First-principles data

When HCl on a distorted clean cubic TaN(100) surface (coverage 0.65 per nm², reacted: split into Cl (on Ta) and H (on Ta), 1 Cl-H bond opened) is calculated with r²SCAN+rVV10 (remark: the thin slab distorts; the surface is metastable, as it has a lower form), the shortest adsorbate–surface Cl–Ta distance is 2.39 Å and the shortest adsorbate–surface H–Ta distance is 1.78 Å.